Simulation summary

Q: What does r2SCAN give for an O atom (bonded to 2 In, 1 Ga and 1 Zn; 3.96 Å from the defect) at an O vacancy holding one H (charge +1; as H on metal; the missing O was bonded to 3 In and 1 Zn; nearest metals Zn at 2.0 Å, In at 2.0 Å, In at 2.7 Å, In at 3.1 Å and Ga at 3.3 Å) in InGaZnO₄ (amorphous, quench rate = 3 K/ps) (remark: such values missed their lab check; a learned potential made the glass)?
A: The ¹⁷O C_Q is 4.57 MHz and the EFG asymmetry parameter η is 0.56.